compound & symmetry & functional & K$_0$ [GPa] \\
\hline
Mo$_4$Ti$_3$Ta & Pmmm & PET-OMat-S (machine-learned potential) & 179 \\